DFT results

Formula	System	Theory	Remark	Result
(110)-oriented silicon in which every top surface atom carries one H atom	etch step (*Si)(*SiH)SiF2 + HF(g) + H2O(g) → (*Si)SiF3 + *SiH2 + H2O(g) (HF breaking the Si-Si chain bond, with H2O as the proton's relay; once the site has reacted with 1 HF), 1.25 nm² cell	transition-state theory on HSE06-D3(BJ)//r2SCAN+rVV10	r2SCAN+rVV10 missed its lab check on barriers; a lower path may exist	log10 of the rate constant in s⁻¹ for passage from the adsorbed state through the TS at 25 °C -12.4; log10 of the rate constant in s⁻¹ for passage from the adsorbed state through the TS at 250 °C -2.4; log10 of the rate constant in s⁻¹ for passage from the adsorbed state through the TS at 600 °C 2.8
OH-terminated α-cristobalite SiO2(101), 4.9 single SiOH/nm²	reaction Sn-O-H* + HfCl4 → Sn-O-HfCl3* + HCl (next cycle's ligand exchange; following O-H* + SnCl4 → O-SnCl3* + HCl and then O-SnCl3* + H2O → O-SnCl2(OH)* + HCl and then O-SnCl2(OH)* + H2O → O-SnCl(OH)2* + HCl and then O-SnCl(OH)2* + H2O → O-Sn(OH)3* + HCl; the grafted Sn is bonded to one O and one OH of the surface), 1.63 nm² cell	transition-state theory on RPBE//r2SCAN+rVV10	r2SCAN+rVV10 missed its lab check on barriers; a lower path may exist; the products lie above the transition state	common logarithm of the rate constant in s⁻¹ for the adsorbed reactant to cross the barrier at 100 °C 0.7; common logarithm of the rate constant in s⁻¹ for the adsorbed reactant to cross the barrier at 200 °C 3.4; common logarithm of the rate constant in s⁻¹ for the adsorbed reactant to cross the barrier at 300 °C 5.2; common logarithm of the rate constant in s⁻¹ for the adsorbed reactant to cross the barrier at 400 °C 6.5
otherwise bare Si(001)-2×1 with a single-atomic-layer Ge termination	reaction Si2H5* → SiH2* + SiH3* (decomposition of an adsorbed fragment; the group's SiH3 moves to a surface Ge atom that is three or more bonds from its site, and its Si atom bonds to a surface Ge atom that is two bonds from its site) at the two atoms of one dimer (Ge-Si2H5 and Ge-H), 2.36 nm² cell	transition-state theory on HSE06-D3(BJ)//r2SCAN+rVV10	r2SCAN+rVV10 missed its lab check on barriers; a lower path may exist; a state with two lone dangling bonds may have a lower, spin-polarized form	log10[k(400 °C)/s⁻¹] -5.0; log10[k(600 °C)/s⁻¹] -0.9; log10[k(800 °C)/s⁻¹] 1.6; log10[k(1000 °C)/s⁻¹] 3.3